{"compound": "amorphous indium gallium oxide with an atomic In:Ga ratio of 1:5", "system": "Ga atom (neighbours O at 1.79, 1.88 and 1.90 Å; nearest metal Ga at 2.96 Å; 2.49 Å from the defect) with the most spin in its sphere at an O vacancy holding one H (charge 0; as H on metal; the missing O was bonded to 4 Ga; nearest metals Ga at 1.9 Å, Ga at 2.1 Å, Ga at 2.5 Å, Ga at 2.5 Å and Ga at 2.6 Å)", "method": "HSE06 on r2SCAN geometries", "remark": "not checked against measurements; a learned potential made the glass; it may ionize in a larger cell; this method's Ga and In couplings were 30 to 70% too small in two measured radicals; the isotropic part lacks core polarization; this form is never the stable one in HSE06", "⁶⁹Ga Fermi-contact hyperfine constant [MHz]": 2599, "principal hyperfine parameter A_ii(⁶⁹Ga), smallest by absolute value [MHz]": 2520, "intermediate-magnitude principal value of the ⁶⁹Ga hyperfine tensor [MHz]": 2523, "⁶⁹Ga HFC tensor principal value of greatest magnitude [MHz]": 2755}
{"compound": "amorphous gallium zinc oxide with an atomic Ga:Zn ratio of 1:5", "system": "Ga atom (neighbours O at 1.80, 1.83 and 1.89 Å; H at 1.58 Å; nearest metal Zn at 2.82 Å; 1.58 Å from the defect) at an O vacancy holding one H (charge 0; as H on metal; the missing O was bonded to 2 Ga and 1 Zn; nearest metals Ga at 1.8 Å, Ga at 1.8 Å, Zn at 1.9 Å, Zn at 3.3 Å and Zn at 3.4 Å)", "method": "HSE06 on r2SCAN geometries", "remark": "not checked against measurements; a learned potential made the glass; it may ionize in a larger cell; this method's Ga and In couplings were 30 to 70% too small in two measured radicals; the isotropic part lacks core polarization; this form is never the stable one in HSE06", "⁶⁹Ga Fermi-contact hyperfine constant [MHz]": 18.4, "principal hyperfine parameter A_ii(⁶⁹Ga), smallest by absolute value [MHz]": 9.1, "intermediate-magnitude principal value of the ⁶⁹Ga hyperfine tensor [MHz]": 13.0, "⁶⁹Ga HFC tensor principal value of greatest magnitude [MHz]": 33.1}
{"compound": "amorphous gallium zinc oxide with an atomic Ga:Zn ratio of 1:1", "system": "Ga atom (neighbours O at 1.83, 1.84, 1.86 and 1.95 Å; nearest metal Zn at 2.77 Å; 4.62 Å from the defect) at an O vacancy holding one H (charge 0; as H on metal; the missing O was bonded to 1 Ga and 2 Zn; nearest metals Ga at 1.7 Å, Zn at 2.0 Å, Zn at 2.1 Å, Ga at 2.9 Å and Zn at 3.3 Å)", "method": "HSE06 on r2SCAN geometries", "remark": "not checked against measurements; a learned potential made the glass; it may ionize in a larger cell; this method's Ga and In couplings were 30 to 70% too small in two measured radicals; the isotropic part lacks core polarization; this form is never the stable one in HSE06", "⁶⁹Ga Fermi-contact hyperfine constant [MHz]": 80.7, "principal hyperfine parameter A_ii(⁶⁹Ga), smallest by absolute value [MHz]": 78.8, "intermediate-magnitude principal value of the ⁶⁹Ga hyperfine tensor [MHz]": 79.0, "⁶⁹Ga HFC tensor principal value of greatest magnitude [MHz]": 84.2}
{"compound": "amorphous multicomponent oxide with In, Ga and Zn cations in a mole ratio of 1:2:1", "system": "metal with the most spin at an O vacancy holding one H (charge 0; with one electron trapped on metals)", "method": "LAK on r2SCAN geometries", "remark": "not checked against measurements; a learned potential made the glass; the isotropic part lacks core polarization; such forms are almost never the stable ones; some sites may ionize in a larger cell; some sites have a separate and much higher structure than the next lower charge's", "site-averaged isotropic hyperfine coupling constant of ⁶⁹Ga over 11 sites where that is Ga [MHz]": 2386, "minimum Fermi contact coupling A_iso of ⁶⁹Ga over the 11 sites where that is Ga [MHz]": 1129, "max. A_iso(⁶⁹Ga) of 11 sites where that is Ga [MHz]": 4148, "⁶⁹Ga isotropic hyperfine constant a_iso, 1σ over 11 sites where that metal is Ga [MHz]": 1055, "isotropic ⁶⁹Ga hyperfine coupling (mean over the 7 sites where it's bonded to 3 O) [MHz]": 2156, "isotropic ⁶⁹Ga hyperfine coupling (mean over the 3 sites where it's bonded to 3 O and 1 H) [MHz]": 2595}
{"compound": "amorphous Ga-Zn oxide (Ga:Zn = 5:1)", "system": "Ga atom (neighbours O at 1.80, 1.82 and 1.86 Å; nearest metal Ga at 2.59 Å; 2.47 Å from the defect) at an O vacancy holding one H (charge 0; as H on metal; the missing O was bonded to 3 Ga; nearest metals Ga at 1.8 Å, Ga at 1.9 Å, Ga at 2.5 Å, Ga at 3.0 Å and Zn at 3.0 Å)", "method": "LAK on r2SCAN geometries", "remark": "not checked against measurements; a learned potential made the glass; the isotropic part lacks core polarization; this form is never the stable one in HSE06", "⁶⁹Ga Fermi-contact hyperfine constant [MHz]": 373, "principal hyperfine parameter A_ii(⁶⁹Ga), smallest by absolute value [MHz]": 319, "intermediate-magnitude principal value of the ⁶⁹Ga hyperfine tensor [MHz]": 324, "⁶⁹Ga HFC tensor principal value of greatest magnitude [MHz]": 476}
{"compound": "amorphous multicomponent oxide with In, Ga and Zn cations in a mole ratio of 1:4:1", "system": "Ga atom (neighbours O at 1.78, 1.93 and 2.11 Å; nearest metal Ga at 2.99 Å; 2.85 Å from the defect) with the most spin in its sphere at an O vacancy holding one H (charge 0; as H on metal; the missing O was bonded to 1 In and 2 Ga; nearest metals Ga at 1.7 Å, In at 2.2 Å, Ga at 2.9 Å, Ga at 3.2 Å and Ga at 3.6 Å)", "method": "LAK on r2SCAN geometries", "remark": "not checked against measurements; a learned potential made the glass; it may ionize in a larger cell; the isotropic part lacks core polarization; this form is never the stable one in HSE06", "⁶⁹Ga Fermi-contact hyperfine constant [MHz]": 3311, "principal hyperfine parameter A_ii(⁶⁹Ga), smallest by absolute value [MHz]": 3252, "intermediate-magnitude principal value of the ⁶⁹Ga hyperfine tensor [MHz]": 3257, "⁶⁹Ga HFC tensor principal value of greatest magnitude [MHz]": 3425}
{"compound": "amorphous multicomponent oxide with In, Ga and Zn cations in a mole ratio of 5:1:3", "system": "Ga atom (neighbours O at 1.79, 1.82 and 1.89 Å; nearest metal Zn at 3.14 Å; 2.32 Å from the defect) with the most spin in its sphere at an O vacancy holding one H (charge 0; as H on metal; the missing O was bonded to 1 Ga and 2 Zn; nearest metals Zn at 1.6 Å, Zn at 2.0 Å, Ga at 2.3 Å, In at 3.1 Å and Ga at 3.4 Å)", "method": "LAK on r2SCAN geometries", "remark": "not checked against measurements; a learned potential made the glass; it may ionize in a larger cell; the isotropic part lacks core polarization; this form is never the stable one in HSE06", "⁶⁹Ga Fermi-contact hyperfine constant [MHz]": 1314, "principal hyperfine parameter A_ii(⁶⁹Ga), smallest by absolute value [MHz]": 1255, "intermediate-magnitude principal value of the ⁶⁹Ga hyperfine tensor [MHz]": 1259, "⁶⁹Ga HFC tensor principal value of greatest magnitude [MHz]": 1428}
{"compound": "amorphous gallium zinc oxide with an atomic Ga:Zn ratio of 1:2", "system": "Ga atom (neighbours O at 1.83, 1.90 and 1.91 Å; nearest metal Ga at 3.12 Å; 1.72 Å from the defect) with the most spin in its sphere at an O vacancy holding one H (charge 0; as H on metal; the missing O was bonded to 3 Ga; nearest metals Ga at 1.7 Å, Ga at 1.9 Å, Ga at 2.3 Å, Zn at 3.4 Å and Zn at 3.7 Å)", "method": "r2SCAN", "remark": "not checked against measurements; a learned potential made the glass; it may ionize in a larger cell; this method's Ga and In couplings were 30 to 70% too small in two measured radicals; the isotropic part lacks core polarization; this form is never the stable one in HSE06", "⁶⁹Ga Fermi-contact hyperfine constant [MHz]": 3052, "principal hyperfine parameter A_ii(⁶⁹Ga), smallest by absolute value [MHz]": 2990, "intermediate-magnitude principal value of the ⁶⁹Ga hyperfine tensor [MHz]": 2992, "⁶⁹Ga HFC tensor principal value of greatest magnitude [MHz]": 3173}
{"compound": "Ga2O3 (amorphous)", "system": "Ga atom (neighbours O at 1.86, 1.91, 1.91 and 1.92 Å; nearest metal Ga at 2.82 Å; 1.78 Å from the defect) at an O vacancy with one H 2.9 Å away (charge 0; as H on metal; the missing O was bonded to 3 Ga; the metals nearest to the vacant site are Ga at 1.4 Å, Ga at 1.8 Å, Ga at 2.6 Å, Ga at 3.4 Å and Ga at 3.5 Å)", "method": "r2SCAN", "remark": "not checked against measurements; a learned potential made the glass; this method's Ga and In couplings were 30 to 70% too small in two measured radicals; the isotropic part lacks core polarization; this form is never the stable one in HSE06", "⁶⁹Ga Fermi-contact hyperfine constant [MHz]": 340, "principal hyperfine parameter A_ii(⁶⁹Ga), smallest by absolute value [MHz]": 308, "intermediate-magnitude principal value of the ⁶⁹Ga hyperfine tensor [MHz]": 317, "⁶⁹Ga HFC tensor principal value of greatest magnitude [MHz]": 396}
{"compound": "non-crystalline InGaZnO4 formed by cooling at 3 kelvin per picosecond", "system": "Ga atom (neighbours O at 1.80 and 1.85 Å; H at 1.68 Å; nearest metal Zn at 2.77 Å; 1.66 Å from the defect) with the most spin in its sphere at an O vacancy holding one H (charge 0; as H on metal; the missing O was bonded to 2 In and 1 Ga; nearest metals Ga at 1.7 Å, In at 2.0 Å, In at 2.4 Å, Ga at 3.3 Å and Zn at 3.4 Å)", "method": "LAK on r2SCAN geometries", "remark": "not checked against measurements; a learned potential made the glass; it may ionize in a larger cell; the isotropic part lacks core polarization; this form is never the stable one in HSE06", "⁶⁹Ga Fermi-contact hyperfine constant [MHz]": 2161, "principal hyperfine parameter A_ii(⁶⁹Ga), smallest by absolute value [MHz]": 2083, "intermediate-magnitude principal value of the ⁶⁹Ga hyperfine tensor [MHz]": 2087, "⁶⁹Ga HFC tensor principal value of greatest magnitude [MHz]": 2312}
{"compound": "amorphous multicomponent oxide with In, Ga and Zn cations in a mole ratio of 4:1:1", "system": "Ga atom (neighbours O at 1.89, 1.91, 1.93 and 2.05 Å; nearest metal Ga at 2.86 Å; 1.9 Å from the defect) with the most spin in its sphere at an O vacancy with one H 2.0 Å away (charge 0; as H on metal; the missing O was bonded to 3 In and 1 Zn; the metals nearest to the vacant site are In at 1.9 Å, Ga at 1.9 Å, In at 2.5 Å, In at 3.0 Å and Zn at 3.0 Å)", "method": "r2SCAN", "remark": "not checked against measurements; a learned potential made the glass; the structure isn't a minimum in HSE06; it may ionize in a larger cell; this method's Ga and In couplings were 30 to 70% too small in two measured radicals; the isotropic part lacks core polarization; this form is never the stable one in HSE06", "⁶⁹Ga Fermi-contact hyperfine constant [MHz]": 1143, "principal hyperfine parameter A_ii(⁶⁹Ga), smallest by absolute value [MHz]": 1091, "intermediate-magnitude principal value of the ⁶⁹Ga hyperfine tensor [MHz]": 1091, "⁶⁹Ga HFC tensor principal value of greatest magnitude [MHz]": 1247}
{"compound": "amorphous multicomponent oxide with In, Ga and Zn cations in a mole ratio of 2:1:1", "system": "Ga atom (neighbours O at 1.79, 1.82 and 1.84 Å; H at 1.73 Å; nearest metal Zn at 3.15 Å; 1.73 Å from the defect) at an O vacancy holding one H (charge 0; as H on metal; the missing O was bonded to 2 In and 1 Ga; nearest metals In at 1.7 Å, Ga at 2.0 Å, In at 2.2 Å, Zn at 3.8 Å and In at 3.9 Å)", "method": "LAK on r2SCAN geometries", "remark": "not checked against measurements; a learned potential made the glass; it may ionize in a larger cell; the isotropic part lacks core polarization; this form is never the stable one in HSE06", "⁶⁹Ga Fermi-contact hyperfine constant [MHz]": 150, "principal hyperfine parameter A_ii(⁶⁹Ga), smallest by absolute value [MHz]": 131, "intermediate-magnitude principal value of the ⁶⁹Ga hyperfine tensor [MHz]": 131, "⁶⁹Ga HFC tensor principal value of greatest magnitude [MHz]": 188}
{"compound": "amorphous multicomponent oxide with In, Ga and Zn cations in a mole ratio of 3:2:1", "system": "Ga atom (neighbours O at 1.85, 1.85 and 1.90 Å; nearest metal Ga at 3.03 Å; 2.02 Å from the defect) with the most spin in its sphere at an O vacancy holding one H (charge 0; as H on metal; the missing O was bonded to 2 In, 1 Ga and 1 Zn; nearest metals Zn at 1.9 Å, Ga at 2.0 Å, In at 2.5 Å, In at 3.0 Å and In at 3.6 Å)", "method": "r2SCAN", "remark": "not checked against measurements; a learned potential made the glass; it may ionize in a larger cell; this method's Ga and In couplings were 30 to 70% too small in two measured radicals; the isotropic part lacks core polarization; this form is never the stable one in HSE06", "⁶⁹Ga Fermi-contact hyperfine constant [MHz]": 2537, "principal hyperfine parameter A_ii(⁶⁹Ga), smallest by absolute value [MHz]": 2474, "intermediate-magnitude principal value of the ⁶⁹Ga hyperfine tensor [MHz]": 2476, "⁶⁹Ga HFC tensor principal value of greatest magnitude [MHz]": 2662}
{"compound": "amorphous multicomponent oxide with In, Ga and Zn cations in a mole ratio of 2:3:1", "system": "Ga atom (neighbours O at 1.84, 1.87 and 1.98 Å; nearest metal Zn at 2.62 Å; 2.44 Å from the defect) with the most spin in its sphere at an O vacancy holding one H (charge 0; as H on metal; the missing O was bonded to 3 In; nearest metals In at 2.0 Å, In at 2.1 Å, Ga at 2.4 Å, In at 2.6 Å and Ga at 3.1 Å)", "method": "r2SCAN", "remark": "not checked against measurements; a learned potential made the glass; it may ionize in a larger cell; this method's Ga and In couplings were 30 to 70% too small in two measured radicals; the isotropic part lacks core polarization; this form is never the stable one in HSE06", "⁶⁹Ga Fermi-contact hyperfine constant [MHz]": 2753, "principal hyperfine parameter A_ii(⁶⁹Ga), smallest by absolute value [MHz]": 2679, "intermediate-magnitude principal value of the ⁶⁹Ga hyperfine tensor [MHz]": 2681, "⁶⁹Ga HFC tensor principal value of greatest magnitude [MHz]": 2898}
{"compound": "amorphous gallium zinc oxide with an atomic Ga:Zn ratio of 2:1", "system": "Ga atom (neighbours O at 1.92, 1.92, 1.94 and 2.04 Å; H at 1.67 Å; nearest metal Ga at 2.72 Å; 1.67 Å from the defect) at an O vacancy holding one H (charge 0; as H on metal; the missing O was bonded to 2 Ga and 2 Zn; nearest metals Ga at 1.8 Å, Ga at 2.0 Å, Zn at 2.1 Å, Zn at 2.7 Å and Zn at 2.8 Å)", "method": "HSE06 on r2SCAN geometries", "remark": "not checked against measurements; a learned potential made the glass; this method's Ga and In couplings were 30 to 70% too small in two measured radicals; the isotropic part lacks core polarization; this form is never the stable one in HSE06", "⁶⁹Ga Fermi-contact hyperfine constant [MHz]": -86.0, "principal hyperfine parameter A_ii(⁶⁹Ga), smallest by absolute value [MHz]": -67.0, "intermediate-magnitude principal value of the ⁶⁹Ga hyperfine tensor [MHz]": -93.0, "⁶⁹Ga HFC tensor principal value of greatest magnitude [MHz]": -98.0}
{"compound": "amorphous indium gallium oxide with an atomic In:Ga ratio of 1:2", "system": "Ga atom (neighbours O at 1.79, 1.82 and 1.91 Å; nearest metal Ga at 2.91 Å; 1.79 Å from the defect) with the most spin in its sphere at an O vacancy (charge +1; the missing O was bonded to 3 Ga; nearest metals Ga at 1.6 Å, Ga at 1.8 Å, Ga at 2.1 Å, In at 3.1 Å and Ga at 3.6 Å)", "method": "r2SCAN", "remark": "not checked against measurements; a learned potential made the glass; it may ionize in a larger cell; this method's Ga and In couplings were 30 to 70% too small in two measured radicals; the isotropic part lacks core polarization; this form is never the stable one in HSE06", "⁶⁹Ga Fermi-contact hyperfine constant [MHz]": 799, "principal hyperfine parameter A_ii(⁶⁹Ga), smallest by absolute value [MHz]": 757, "intermediate-magnitude principal value of the ⁶⁹Ga hyperfine tensor [MHz]": 759, "⁶⁹Ga HFC tensor principal value of greatest magnitude [MHz]": 881}